Computed values

With PBEsol on r²SCAN+rVV10 geometries, we obtain for a ferroelectric Pca2_1 Hf0.5Zr0.5O2(001) film sandwiched between Au(111) electrodes under short-circuit conditions (tFE = 8 cation layers, ordered alloy, Au (FCC) strained to match the FE, single domain, abrupt metal/FE interfaces, P = 0 for cubic fluorite) (remark: not checked against measurements; an electrode reconstructed) an internal electric field along the film normal (positive along the polarization) of 0.6 MV/cm.
With BEEF-vdW + harmonic transition-state theory on rescaled rev-vdW-DF2 geometries and vibrations, we obtain for H migration toward the Si-terminated (011) face of PtSi from below (axes b < a < c, the most weakly bound atom of an adsorbed layer of 10.1 H atoms/nm² (8 per cell), with the others left on the surface, from its most stable site up to 2.37 Å deep to that on the surface, no tunneling) (remark: not checked against measurements) a log₁₀(k/s⁻¹) at 200 °C of 9.4, a log₁₀(k/s⁻¹) at 300 °C of 10.1 and a log₁₀(k/s⁻¹) at 400 °C of 10.5.
With DD-RSH-CAM, we obtain for an Y dopant on a Ge site (Y_{Ge}) in Ge4Se3S (P-1, No. 2) (at the 2i position of the ordered alloy, a site surrounded by 1 S and 2 Se atoms at 2.53 Å on average) a minimum Y–S interatomic distance in charge state +1 of 2.74 Å and an off-center displacement of Y (charge state +1) of 0.46 Å.
Calculations on an N atom (in H3N2; bonded to H and N, and to 2 Al of the surface) of the adsorbed product of the step N2H4 → NHNH2* + H* (N2H4 dissociates at a bond to H) on pristine aluminum (111) substrate (surface coverage 0.91 nm⁻²) with r²SCAN ΔSCF on r²SCAN+rVV10 geometries (remark: not checked against measurements; the product may have lower forms) yield an EB(N 1s) + Φ(adsorbate-free surface) − EB(N 1s, N bonded to 2 H and N in N2H4 gas) of -1.94 eV, an initial-state part of the N 1s XPS chemical shift relative to nitrogen with 2 H and one N as bonded neighbors in N2H4 vapor (work function of the surface before adsorption added) of 2.04 eV and a final-state term of the N 1s CLS (ref. N bound to 2 H and N in N2H4 gas, adsorbate-free surface WF added) of -3.98 eV.
Calculations on the Si–Al complex (Si_{In}–Al_{In}) in bixbyite In2O3 (ground-state configuration in each charge state) with DD-r²SCAN (remark: not checked against measurements) yield an Ω_rel for q = +1 with EF at the valence-band maximum of -17.7 Å³, a relaxation volume (charge state +1, electron reservoir at the CBM) of -12.0 Å³, a biaxial strain coefficient of the defect formation energy ((001) plane, tensile positive), lowest value over all orientations, charge state +1, Fermi energy at the valence-band edge of 133 meV/%, a biaxial strain coefficient of the defect formation energy ((001) plane, tensile positive), highest value over all orientations, charge state +1, Fermi energy at the valence-band edge of 297 meV/%, a strain sensitivity of the defect formation energy under [110] uniaxial tensile stress, signed minimum over orientations (q = +1, Fermi level at VBM) of -17 meV/% and a maximum strain derivative of the defect formation energy over orientations, uniaxial tension along [110], charge state +1, Fermi level at the VBM of 144 meV/%.
With DFT (r2SCAN), we obtain for B at the Σ5 (001) twist grain boundary in fcc Ir (interstitial, 2.71 solute atoms per nm²) a nearest-neighbor B-Ir distance (shortest) of 2.10 Å, a net atomic charge of the B solute from Bader analysis of 0.35 e and an expansion normal to the boundary relative to the clean boundary of 0.12 Å.
With hybrid DFT (HSE06), we obtain for the vacancy–In complex (V_{Ge}–In_{Ge}) in diamond-cubic Ge (Fd-3m, No. 227) (at the measured lattice, charge -2, spin 1/2, about C2h symmetry, nucleus: Ge with 3 Ge at 2.46 to 2.49 Å and 1 In at 2.83 Å, 3.74 Å from the atom with the most spin, mean of 2 alike) (remark: probably depends on the cell's size; sensitive to the k-mesh; rough, as it's sensitive to the k-mesh; the isotropic part lacks core polarization) a ⁷³Ge Fermi contact hyperfine interaction of 9.46 MHz and a ⁷³Ge axial hyperfine parameter b (defined by A∥ = a + 2b) of 0.16 MHz.
With rev-vdW-DF2, we obtain for the band of the umbrella of CH3 bonded to Si (3 modes per cell) at the reacting site after the step SiMe3Cl → SiMe3* + Cl* on clean α-Al2O3(0001) surface (1.4 nm² supercell) (remark: not checked against measurements; other bonds also changed, which the equation doesn't show; the product may have lower forms) an IR intensity per cell with the field normal to the surface of 18 km/mol.
Calculations on a C atom (bonded to 3 H and Si; one of 2 alike) of intact adsorbed SiMe2(NMe2)2 on clean Cu2O(111) (surface coverage 0.81 nm⁻²) with r²SCAN+rVV10 (remark: another termination may be more stable; the surface is metastable, as it has a lower form) yield an interatomic distance between bonded C and H atoms of 1.09 Å, an interatomic distance between bonded C and Si atoms of 1.85 Å and a z coordinate relative to the highest non-hydrogen atom of the slab without adsorbate of 2.9 Å.
With RPBE//rev-vdW-DF2, we obtain for the I-elimination step SiIN(C(CH3)(NCH3))(CH3)(ad) → SiN(C(CH3)(NCH3))(CH3)(ad) + I(ad) on the Co/Si termination of CoSi2(110) (remark: the barrier may be too low, as DFT didn't follow the whole path) a forward activation barrier from the adsorbed reactant of 0.51 eV.
Calculations on grain boundary diffusion of N in bcc W along the Σ3(112)[1-10] symmetric tilt boundary with DFT (PBEsol) (remark: the same calculation in r2SCAN missed its lab check) yield a substitutional nitrogen energy relative to the most stable nitrogen state there of 2.17 eV and an energy difference between interstitial N and the most stable state of N there of 0.00 eV.
With r²SCAN+rVV10, we obtain for the band of the C-H stretch of CH bonded to two C and Hf (5 modes per cell) at the reacting site after the step Si-H* + HfCp(NMe2)3 → Si-Hf(C5H5)(NMe2)2* + HNMe2 on dimerized Si(100) slab (2×1 reconstruction, one terminal H per dimer atom) (1.2 nm² supercell) (remark: not checked against measurements; the product may have lower forms) an IR intensity per cell with the field normal to the surface of 2.0 km/mol.
Calculations on the atomic C adsorbate on the Al-terminated Al3Ta (110) facet (C at 1.4 at./nm², strongest binding site) with RPBE on rescaled rev-vdW-DF2 geometries (remark: the same calculation in rev-vdW-DF2 missed its lab check on pure metals) yield an energy of adsorption per C atom from CH4 gas, releasing 2 H2 to the gas phase (negative for an exothermic reaction) of 3.01 eV.
Calculations on the reaction NH2(g) + H* → NH3(g) (abstraction by a radical) at a surface N atom on H-covered (000-1) surface of InN (0.75 ML H coverage, 1.30 nm² surface cell) with RPBE//r²SCAN+rVV10 (remark: r2SCAN+rVV10 missed its lab check on barriers; the barrier may be largely the molecule's release from another site) yield an Ea from the adsorbed state of 0.36 eV, an apparent barrier referenced to separated reactants of 0.12 eV and a reverse activation energy from the adsorbed products of 0.45 eV.
With DFT (r2SCAN), we obtain for a Ga atom (bonded to 5 O; 2.35 Å from the defect) at interstitial H (charge -1; as a hydroxyl; nearest metals Ga at 2.3 Å, Ga at 2.5 Å, In at 2.6 Å, Ga at 2.6 Å and In at 2.9 Å) in amorphous ternary oxide containing indium and gallium in a mole ratio of 1 to 1 (remark: not checked against measurements; a learned potential made the glass; metals trap two of the electrons, and in HSE06 such forms are almost never as stable as charge +1; includes a lasting rearrangement of the glass; without the cell's charged background, about 0.2 eV higher per unit of positive charge; with the core hole its sign may differ) a Ga 1s binding energy shift in the initial-state approximation, relative to the Ga mean in the pristine film of -0.27 eV and a Ga 1s binding energy shift in the initial-state approximation, relative to the same atom without the defect of -0.05 eV.
With PBEsol ΔSCF on r²SCAN+rVV10 geometries, we obtain for a surface Hf atom (bonded to 6 O, and to Cl of the adsorbate; 1.1 Å below the adsorbate-free surface's top heavy atom) beside intact adsorbed HfCl4 on clean m-HfO2(001) (surface coverage 0.95 nm⁻²) (remark: its lab check passed, but had no case like this; the surface is metastable, as it has a lower form; partly dissociated, with a bond stretched by over 18%; a bond of the surface opens; less sure for a transition metal in a compound) a XPS chemical shift of Hf 4f7/2 from the substrate component of 0.14 eV.
Calculations on the reaction cyclo[C(CH3)N(CH3)SiHN(CH3)]* → cyclo[C(CH3)N(CH3)SiN(CH3)]* + H* on Ni/Si-terminated NiSi(010) (axes b < a < c) with harmonic transition-state theory on optB88-vdW//rev-vdW-DF2 (remark: the same calculation in rev-vdW-DF2 missed its lab check on barriers) yield a log₁₀ of the forward rate constant kf (s⁻¹) at 200 °C of 4.4, a log₁₀ of the forward rate constant kf (s⁻¹) at 300 °C of 6.0, a log₁₀ of the forward rate constant kf (s⁻¹) at 400 °C of 7.1 and a log10 kb (s⁻¹ per site, unit coverages) at 300 °C of 6.7.
Calculations on the reaction Rh(CH2CHCHCH2)(Cp)* + O* → Rh(cyclo[CCHCHCHCH])(CH2CHCHCH2)* + OH* on Rh(211) precovered with 7.9 O per nm² (1.78 nm² surface supercell) with r²SCAN+rVV10//rev-vdW-DF2 (remark: the same calculation in rev-vdW-DF2 missed its lab check on clean surfaces' barriers; the barrier may be too high, as the path starts above the reactants' lowest state; the surface itself rearranges; the layer rearranges into a higher form than its reference, and a lower one may exist; the slab's lower magnetic state isn't used; the clean surface's cell may differ in width; it binds differently on the clean surface) yield a change in transition-state energy from the clean surface, with both energies relative to the gas of 3.01 eV.
Calculations on an In atom (bonded to 4 O and 1 H; to 4 O without the defect; 2.02 Å from the defect) at interstitial H (charge -1; as H on metal; nearest metals In at 2.0 Å, In at 2.0 Å, Ga at 2.6 Å, Zn at 3.2 Å and In at 3.3 Å) in amorphous indium gallium zinc oxide with an atomic ratio of In:Ga:Zn = 2:3:1 with LAK on r²SCAN geometries (remark: such values missed their lab check, which had only other elements; a learned potential made the glass; usually not the lowest form at this charge) yield a C_Q(¹¹⁵In) of -267 MHz.
With r²SCAN+rVV10 on rev-vdW-DF2 geometries, we obtain for an ordered monolayer of the alcohol C10H5F17O (R-OH → RO* + H*, R = 1H,1H,2H,2H-perfluorodecyl, H* on a surface anion) on clean wurtzite ZnO(10-10) (remark: this kind of calculation missed its lab check; at one density or more, protons moved, so the layer isn't quite the equation's product) a molecular areal density of lowest energy per molecule (candidates 1.99, 2.39 and 2.98) of 1.99 molecules/nm².
Calculations on As on N's site next to Mn on Ga's site in wurtzite GaN (P63mc) (charge +2, spin 1, about C3v symmetry) with PBEsol on HSE06 geometries yield a total arsenic spin population of -0.02 electrons, a total gallium spin population of 0.12 electrons, a total manganese spin population of 1.84 electrons and a total nitrogen spin population of 0.07 electrons.
Calculations on interstitial P (P_{i}) in cubic La2O3 with DD-RSH-CAM yield a minimum P–O interatomic distance in charge state +5 of 1.52 Å, a minimum P–O interatomic distance in charge state +3 of 1.59 Å, a minimum P–O interatomic distance in charge state +1 of 1.64 Å, a minimum P–O interatomic distance in charge state -1 of 1.73 Å and a minimum P–La interatomic distance in charge state -3 of 2.65 Å.
With LAK on r²SCAN geometries, we obtain for a Ga atom (bonded to 4 O; 3.05 Å from the defect) at an O vacancy with one H 3.6 Å away (charge -1; as H on metal; the missing O was bonded to 1 Ga and 3 Zn; the metals nearest to the vacant site are Zn at 1.2 Å, Ga at 1.6 Å, Zn at 2.4 Å, Ga at 3.0 Å and Ga at 3.5 Å) in amorphous In-Ga-Zn oxide (In:Ga:Zn = 1:3:2) (remark: such values missed their lab check; a learned potential made the glass; metals trap two of the electrons, and in HSE06 such forms are almost never as stable as charge +1) a C_Q(⁷¹Ga) of -18.3 MHz.
With PBE0-D3(BJ) on r²SCAN+rVV10 geometries, we obtain for the reaction Si-C + CH3OH → Si-OCH3 + H-C of one molecule with one Si-C bond in a-SiBCN (8 at.% H, Si28B24N54C8H10 supercell) (one 1.82 Å Si-C bond singled out for a low TS, attacked Si center bearing 3 N and 1 C, outgoing C attached to 1 B and 2 Si with its other bonds 106° and 133° from the one that breaks) (remark: barely checked against measurements; the glass is a bond-switching model; other bonds change too; this glass's gap and easiest reactions may be those of defects; probably about 0.2 eV too low, to judge by coupled cluster on molecules; the attacked bond doesn't fully break) an activation energy Ea from the lowest-energy pre-reaction state at the bond of 0.81 eV.
Calculations on tetragonal (P42/nmc) Hf0.5Zr0.5O2 with Sr on 3.12% of the cation sites, compensating vacancies on 1.56% of the O sites and uncompensated vacancies on 1.56% of the O sites (stress-free, one quasi-random Zr16Hf15SrO62 cell) with DFT (r2SCAN) (remark: the same calculation in r2SCAN+rVV10 missed its lab check; the tetragonal cell is distorted, and is tetragonal only on average) yield an energy difference from the polar Pca2_1 phase, E − E(Pca2_1) of 24.2 meV per formula unit.
Calculations on the reaction Mo(C6H6)2* → Mo(cyclo[CCHCHCHCHCH])(C6H6)* + H* on Si-terminated tetragonal MoSi2(112) precovered with 4.8 H per nm² (1.65 nm² surface supercell) with rev-vdW-DF2 (remark: this method missed its lab check on clean surfaces' barriers; the surface itself rearranges) yield a forward activation barrier from the adsorbed reactant of 1.22 eV.
Calculations on Ir at the Σ13 (510) symmetric tilt grain boundary about [001] in bcc Mo (solute on the Mo site 2.2 Å away from the interface plane, boundary area of 0.76 nm² per solute atom) with DFT (r2SCAN) (remark: this method missed its lab check) yield a dopant or impurity segregation energy, bulk Mo substitutional site as zero (negative if trapped) of -0.67 eV.
With DFT (PBEsol), we obtain for orthorhombic antipolar ZrO2 (space group No. 61, Pbca) containing uncompensated oxygen vacancies on 1.56% of the O sublattice (in-plane lattice fixed to that of the (001)-oriented polar phase under -2% biaxial strain, own lowest-energy orientation, Zr32O63 supercell) (remark: not checked against measurements) a ΔE vs. polar Pca21 film of -39.4 meV per formula unit.
Calculations on Si-N bond breaking by H2O (NH3-assisted, aqueous, Si3N4 cluster model Si(NH2)2F-N(SiH3)2) (associative alternative to the lowest reaction path identified, at 1 M etchant with 3 more explicit waters) with PBE0-D3(BJ)/SMD//B3LYP-D4 (remark: this method missed its lab check; ωB97M-V's Si-N barriers are far below those from measured etch rates) yield a Gibbs free energy of activation ΔG‡ at 25 °C for the greatest climb from the reactants or any previously reached minimum of 70.7 kJ mol⁻¹.
Calculations on the aqueous oxidation of the Ge-Ge bond of GeH2(GeH3)-GeH3 (a cluster model of germanium) by Br2 (3 further explicit waters, etchant at 1 mol/L, one-step oxidation) with ωB97M-V/C-PCM//B3LYP-D4 (remark: this method missed its lab check; ωB97M-V's barriers for Ge and SiGe are far above those from measured etch rates) yield a Gibbs free energy of activation ΔG‡ at 25 °C for the greatest climb from the reactants or any previously reached minimum of 130.5 kJ mol⁻¹ and a log10 k (Eyring, per bond, k in s⁻¹, 25 °C, 1 M etchant) of -10.1.
With HSE06 on r²SCAN geometries, we obtain for a Zn atom (bonded to 3 O and 1 H; to 4 O without the defect; 1.78 Å from the defect) at an O vacancy holding one H (charge +1; as H on metal; the missing O was bonded to 1 In, 1 Ga and 1 Zn; nearest metals Zn at 2.0 Å, Ga at 2.0 Å, In at 2.9 Å, Ga at 3.1 Å and Ga at 3.2 Å) in amorphous indium gallium zinc oxide with an atomic ratio of In:Ga:Zn = 1:2:1 (remark: such values missed their lab check; a learned potential made the glass) a ⁶⁷Zn quadrupolar coupling constant C_Q of 16.8 MHz.
With DFT (PBEsol), we obtain for the band of the torsion of OH bonded to Si (one mode per cell) at the reacting site before the step O-H* + Si(nPr)(OMe)3 → O-Si(OMe)3* + C3H8 on a-SiO2 (4.1 OH/nm²) (1.5 nm² supercell) (remark: not checked against measurements; one small patch, and a learned potential made the glass; less sure, as it couples to atoms that were held; rough, from few k-points) an IR band intensity per simulation cell (sum over both field directions parallel to the surface) of 6.9 km/mol.